First-principles data

## FeP2TeO8 (P-1)
r²SCAN+U results
stiffness matrix element C11: 54.7 GPa
stiffness matrix element C12: -3.0 GPa
stiffness matrix element C13: 14.3 GPa
stiffness matrix element C22: 27.5 GPa
stiffness matrix element C23: 9.3 GPa
stiffness matrix element C33: 85.5 GPa

## ScTiCo2 (Fm-3m)
r²SCAN results
stiffness matrix element C11: 243 GPa
stiffness matrix element C12: 72.0 GPa
stiffness matrix element C44: 72.6 GPa

## Ba3O2(PO4) (Cm)
r²SCAN results
stiffness matrix element C44: 27.1 GPa
stiffness matrix element C55: 28.6 GPa
stiffness matrix element C66: 7.1 GPa
stiffness matrix element C15: 1.2 GPa
stiffness matrix element C25: 0.8 GPa
stiffness matrix element C35: 2.8 GPa

## Sc3In7 (C2/m)
r²SCAN results
stiffness matrix element C44: 39.5 GPa
stiffness matrix element C55: 30.1 GPa
stiffness matrix element C66: 39.6 GPa
stiffness matrix element C15: 1.5 GPa
stiffness matrix element C25: -3.4 GPa
stiffness matrix element C35: -1.5 GPa

## Zr3Zn2Al4 (C2/m)
r²SCAN results
stiffness matrix element C11: 246 GPa
stiffness matrix element C12: 63.4 GPa
stiffness matrix element C13: 36.3 GPa
stiffness matrix element C22: 235 GPa
stiffness matrix element C23: 65.8 GPa
stiffness matrix element C33: 238 GPa

## Ba5Mg4Si4 (I4/m)
r²SCAN results
remark: elastically unstable
stiffness matrix element C16: 15.8 GPa

## Ca6MgNi (R-3m)
r²SCAN results
stiffness matrix element C11: 26.7 GPa
stiffness matrix element C12: 20.9 GPa
stiffness matrix element C13: 9.8 GPa
stiffness matrix element C33: 41.4 GPa
stiffness matrix element C44: 10.3 GPa
stiffness matrix element C14: 1.9 GPa

## MgFe2B4 (Immm)
r²SCAN results
stiffness matrix element C44: 183 GPa
stiffness matrix element C55: 179 GPa
stiffness matrix element C66: 159 GPa

## ZrAu6In (C2/m)
r²SCAN results
stiffness matrix element C44: 38.1 GPa
stiffness matrix element C55: 28.4 GPa
stiffness matrix element C66: 37.9 GPa
stiffness matrix element C15: -13.5 GPa
stiffness matrix element C25: -2.2 GPa
stiffness matrix element C35: 6.9 GPa

## YMg2In (P4/mmm)
r²SCAN results
stiffness matrix element C11: 75.5 GPa
stiffness matrix element C12: 58.7 GPa
stiffness matrix element C13: 27.1 GPa
stiffness matrix element C33: 87.0 GPa
stiffness matrix element C44: 44.2 GPa
stiffness matrix element C66: 55.5 GPa

## MnTi5Se10 (P-1)
r²SCAN results
stiffness matrix element C11: 120 GPa
stiffness matrix element C12: 19.6 GPa
stiffness matrix element C13: 25.9 GPa
stiffness matrix element C22: 61.7 GPa
stiffness matrix element C23: 27.5 GPa
stiffness matrix element C33: 95.8 GPa

## Cs3In2Br9 (P63/mmc)
r²SCAN+rVV10 results
stiffness matrix element C11: 29.7 GPa
stiffness matrix element C12: 10.9 GPa
stiffness matrix element C13: 6.9 GPa
stiffness matrix element C33: 29.9 GPa
stiffness matrix element C44: 5.6 GPa

## MgFeGeO4 (Imma)
r²SCAN+U results
stiffness matrix element C11: 303 GPa
stiffness matrix element C12: 101 GPa
stiffness matrix element C13: 128 GPa
stiffness matrix element C22: 313 GPa
stiffness matrix element C23: 138 GPa
stiffness matrix element C33: 280 GPa

## C24H28B2CaN16O2 (P-1)
r²SCAN+rVV10 results
stiffness matrix element C24: 0.8 GPa
stiffness matrix element C25: 2.2 GPa
stiffness matrix element C26: -2.1 GPa
stiffness matrix element C34: -3.5 GPa
stiffness matrix element C35: 4.7 GPa
stiffness matrix element C36: -2.4 GPa

## rock-salt NbC (Fm-3m)
r²SCAN results
stiffness matrix element C11: 679 GPa
stiffness matrix element C12: 130 GPa
stiffness matrix element C44: 182 GPa
experimental value: C11 = 620 GPa (rock salt, single crystal), C12 = 200 GPa (rock salt, single crystal), C44 = 150 GPa (rock salt, single crystal)

## La2YScSe6 (P21/c)
r²SCAN+rVV10 results
stiffness matrix element C44: 38.5 GPa
stiffness matrix element C55: 20.1 GPa
stiffness matrix element C66: 36.5 GPa
stiffness matrix element C15: 0.5 GPa
stiffness matrix element C25: 2.3 GPa
stiffness matrix element C35: -3.5 GPa

## TaCoP (Pnma)
r²SCAN results
stiffness matrix element C44: 152 GPa
stiffness matrix element C55: 139 GPa
stiffness matrix element C66: 160 GPa

## Sc3TiPt12 (P4/mmm)
r²SCAN results
stiffness matrix element C11: 334 GPa
stiffness matrix element C12: 178 GPa
stiffness matrix element C13: 175 GPa
stiffness matrix element C33: 334 GPa
stiffness matrix element C44: 123 GPa
stiffness matrix element C66: 123 GPa

## Sr2BiAuO6 (C2/m)
r²SCAN results
stiffness matrix element C11: 133 GPa
stiffness matrix element C12: 57.9 GPa
stiffness matrix element C13: 54.6 GPa
stiffness matrix element C22: 182 GPa
stiffness matrix element C23: 116 GPa
stiffness matrix element C33: 232 GPa

## KYO2 (R-3m)
r²SCAN results
stiffness matrix element C11: 205 GPa
stiffness matrix element C12: 57.0 GPa
stiffness matrix element C13: 36.3 GPa
stiffness matrix element C33: 147 GPa
stiffness matrix element C44: 37.0 GPa
stiffness matrix element C14: 4.4 GPa

## TmCu4Al8 (I4/mmm)
r²SCAN results
stiffness matrix element C11: 212 GPa
stiffness matrix element C12: 71.9 GPa
stiffness matrix element C13: 61.9 GPa
stiffness matrix element C33: 223 GPa
stiffness matrix element C44: 67.2 GPa
stiffness matrix element C66: 82.6 GPa

## barium triselenide (P21212)
r²SCAN+rVV10 results
stiffness matrix element C11: 55.7 GPa
stiffness matrix element C12: 15.6 GPa
stiffness matrix element C13: 12.5 GPa
stiffness matrix element C22: 59.4 GPa
stiffness matrix element C23: 20.9 GPa
stiffness matrix element C33: 71.1 GPa

## Sr8Ga2Sn (C2/m)
r²SCAN results
stiffness matrix element C11: 32.5 GPa
stiffness matrix element C12: 11.9 GPa
stiffness matrix element C13: 10.6 GPa
stiffness matrix element C22: 42.7 GPa
stiffness matrix element C23: 14.7 GPa
stiffness matrix element C33: 38.0 GPa

## RhPdGe2 (Pmc21)
r²SCAN results
stiffness matrix element C44: 95.3 GPa
stiffness matrix element C55: 90.5 GPa
stiffness matrix element C66: 77.3 GPa

## ordered InSn0.5Ge0.5P2 (Fmm2)
r²SCAN results
stiffness matrix element C44: 44.4 GPa
stiffness matrix element C55: 31.2 GPa
stiffness matrix element C66: 29.9 GPa

## ordered Ba0.8Ca0.2F2 (I4/m)
r²SCAN results
stiffness matrix element C16: 1.0 GPa

## CsUNbO6 (P21/c)
r²SCAN results
stiffness matrix element C46: -5.2 GPa

## MnRh5Zn4 (P4/mmm)
r²SCAN results
stiffness matrix element C11: 257 GPa
stiffness matrix element C12: 157 GPa
stiffness matrix element C13: 159 GPa
stiffness matrix element C33: 257 GPa
stiffness matrix element C44: 114 GPa
stiffness matrix element C66: 116 GPa

## Sc4W2In3C3 (C2/c)
r²SCAN results
stiffness matrix element C44: 76.5 GPa
stiffness matrix element C55: 77.1 GPa
stiffness matrix element C66: 89.8 GPa
stiffness matrix element C15: -0.8 GPa
stiffness matrix element C25: 3.3 GPa
stiffness matrix element C35: 0.5 GPa

## ScTi2Fe3 (P4/mmm)
r²SCAN results
stiffness matrix element C11: 142 GPa
stiffness matrix element C12: 51.3 GPa
stiffness matrix element C13: 67.3 GPa
stiffness matrix element C33: 156 GPa
stiffness matrix element C44: 31.0 GPa
stiffness matrix element C66: 34.2 GPa

## Ba4SbAsO (Cmcm)
r²SCAN+rVV10 results
stiffness matrix element C11: 76.3 GPa
stiffness matrix element C12: 24.9 GPa
stiffness matrix element C13: 27.0 GPa
stiffness matrix element C22: 65.1 GPa
stiffness matrix element C23: 22.0 GPa
stiffness matrix element C33: 76.0 GPa

## Rb2RuCl4F2 (C2/m)
r²SCAN+rVV10 results
stiffness matrix element C44: 10.0 GPa
stiffness matrix element C55: 11.9 GPa
stiffness matrix element C66: 8.8 GPa
stiffness matrix element C15: -2.7 GPa
stiffness matrix element C25: -0.8 GPa
stiffness matrix element C35: -4.9 GPa